DFT results

CuZr2 (space group C2/m), -1.2% biaxial strain in the (010) plane by PET-OMAD-S (machine-learned potential) => E_strained − E_unstrained 2.232 meV/atom, mean in-plane stress (negative in compression) -1.659 GPa